First-principles data

formula	symmetry	theory	remark	result
Au2SrTe2	I41/amd, no. 141	r2SCAN+rVV10 shifted to the HSE06 gap	-	theoretical onset–gap separation (E_onset − E_gap) 0.12 eV; direct absorption onset at α = 10 μm⁻¹ 3.03 eV; direct optical absorption coefficient α at λ = 589 nm 1.2 per μm; theoretical maximum power conversion efficiency of a 0.5 μm thick solar cell from direct absorption 19.3 %
Pa2MnS5	Pbam, no. 55	r²SCAN	-	absolute value of the spin moment μS at the Mn site (SOC included) 4.21 Bohr magnetons; absolute value of the spin moment μS at the Pa site (SOC included) 0.62 Bohr magnetons
Sr3Zn3Si2	Cmcm	r²SCAN	-	unscreened Drude plasma frequency ħω_p 2.15 eV; unscreened plasma energy (minimum over polarisation directions) 1.74 eV; lowest plasmon energy 11.41 eV; percentage of solar radiation absorbed by an opaque slab 52 %; fraction of daylight transmitted by a 10-nm-thick film 31 %; spectral width of the indefinite-permittivity range 0.00 eV
YPbKCl6	P-31c, no. 163	r2SCAN+rVV10	-	ab-plane hole mass 13 m₀; mh* (∥ c) 15 m₀
HoErAc2O6	P21/c	r2SCAN shifted to the HSE06 gap	-	refractive index at 589 nm normal to the ab plane 2.00; index of refraction along b at a wavelength of 589 nm 2.02; n (E ∥ a, λ = 589 nm) 2.03
Ru2MoNb3	Cmmm, no. 65	r²SCAN	-	(ρλ)_max (worst transport axis) 22.7 ×10⁻¹⁶ Ω m²
Al2InTi9	P4/mmm, no. 123	r²SCAN	-	main component Vzz of the EFG tensor at In 1.16 ×10²¹ V/m²; (Vxx − Vyy)/Vzz at the In site 0.00; magnitude of the In quadrupole coupling constant 21.7 MHz; maximum indium nuclear quadrupole resonance (NQR) frequency 3.61 MHz; main component Vzz of the EFG tensor at Al -0.31 ×10²¹ V/m²; (Vxx − Vyy)/Vzz at the Al site 0.00
ZnPd3Y2	P63/mmc, no. 194	r²SCAN	-	ε′(633 nm) -4.2; imaginary part of the dielectric constant at a wavelength of 633 nm 20
Hf7N8	P-1, no. 2	r²SCAN	metallic, and in good metals electrons carry most of the heat	K/G 1.47; longitudinal sound velocity vL 6.20 km/s; transverse wave speed cT 3.70 km/s; mean sound velocity vm 4.10 km/s; TD 530 K; κ_min 1.4 W/(m K)
CoMg2B6	Pbam, no. 55	r²SCAN	-	mean interband ε″ (800–2500 nm) 11
PdZrGe	Pnma, no. 62	r²SCAN	-	absorptive part of the interband relative permittivity at 0.5 eV 28; absorptive part of the interband relative permittivity at 0.75 eV 26; absorptive part of the interband relative permittivity at 1 eV 35; absorptive part of the interband relative permittivity at 1.25 eV 35; absorptive part of the interband relative permittivity at 1.5 eV 30; absorptive part of the interband relative permittivity at 2 eV 22
NiCuK2O4	Fdd2, no. 43	r2SCAN+U	-	formation energy from the elements -1.1 eV/atom
IrOsGd2P2O2	P-4m2, no. 115	r²SCAN	-	volume per atom 16 Å3/atom
Ag2PtI6	P-31m	HSE	-	theoretical band gap 1.3 eV
SrIrGe	P213	r²SCAN	-	volume-normalized absorption cross section of a small nanosphere in water (400–700 nm) 19 μm²/μm³; volume-normalized absorption cross section of a small nanosphere in water (700–1350 nm) 8.5 μm²/μm³
Al2AgPd	P4/mmm, no. 123	r²SCAN	-	unscreened Drude plasma frequency ħω_p 7.35 eV; unscreened plasma energy (minimum over polarisation directions) 6.94 eV; lowest plasmon energy 16.10 eV; localized surface plasmon resonance quality factor −ε1/ε2 at 633 nm 0.11; percentage of solar radiation absorbed by an opaque slab 33 %; fraction of daylight transmitted by a 10-nm-thick film 23 %